ScGe2SbTe5 (P3m1) (-1% biaxial strain in the (0001) plane) was studied in rev-vdW-DF2, where its (0001) out-of-plane strain equals 0.775 %.
Within HSE06, a two-dimensional structure of HfZrN2Br2 is found to have a calculated electronic band gap of 2.81 eV.
K3YNi2O6 (Pnnm, orthorhombic) was studied in PBE+U, where its lattice constant a equals 7.090 Å, its unit-cell parameter b equals 10.48 Å and its unit cell dimension c equals 6.047 Å.
Within rigid-ion Morse (force field), SnSi2O6 (C222, orthorhombic) (remark: without LO-TO splitting) is found to have a highest phonon wavenumber at q = 0 (without LO–TO splitting) of 1063 cm⁻¹.